r²SCAN gives orthorhombic In2SnGeGa2Se6 (space group Amm2) (+2.25% biaxial strain in the (001) plane) a computed energy gap of 0.00 eV.

HSE06 predicts that tetragonal AgMn2Hf3 (space group P4/mmm) (at 10 GPa) has a computed energy gap of 0.00 eV.

DD-r²SCANH gives trigonal MgS (space group P3m1) a computed energy gap of 5.69 eV.

PBEsol predicts that cubic NiLiRb2F6 (space group Fm-3m) (spins alternating (111) planes) has a computed energy gap of 0.00 eV.

PBEsol predicts that monoclinic MgCa3B16 (space group Pm) has a computed energy gap of 0.00 eV.

LC-ωPBE gives monoclinic Be2CdS3 (space group Cc) (on the lattice of MgBe2S3) a computed energy gap of 8.73 eV.

HSE06 gives tetragonal BiNi6Sc (space group P4/mmm) a computed energy gap of 0.00 eV.

HSE06 gives orthorhombic Sb2SO6 (space group Ccce) a computed energy gap of 2.79 eV.

OFR2 predicts that triclinic C7H7ClO4 (space group P-1) (at 0.5 GPa) has a computed energy gap of 2.64 eV.

PBEsol predicts that trigonal SnPb3Hg2S6 (space group P3m1) (remark: doubtful: the gap is so narrow that the bands may be crossed or inverted) has a computed energy gap of 0.07 eV.

GW (G₀W₀@r²SCAN) predicts that monoclinic SnNaBr3 (space group P2_1) has a computed energy gap of 3.69 eV.

HSE06 predicts that monoclinic MnCr2NbO8 (space group Cm) (remark: doubtful) has a computed energy gap of 0.99 eV.

rVV10 gives triclinic C14H12O8S4 (space group P-1) (-1% biaxial strain in the (001) plane) a computed energy gap of 0.70 eV.

LDA gives monoclinic CH8AsN3O4 (space group P2_1/c) (at 2 GPa) a computed energy gap of 4.59 eV.

HSE06 gives Mg3S2Se (space group R3m) a computed energy gap of 3.81 eV.

HSE06 predicts that monoclinic PdTcO4 (space group P2_1/c) (remark: doubtful: a missing or small moment may come from starting with too little spin, or none) has a computed energy gap of 0.00 eV.